Compound & Space group & Case & Theory & Calculated band gap [eV] \\
\hline
C2Cl16Si6 & P-1 & at 1.5 GPa & HSE06+D3(BJ) & 5.77 \\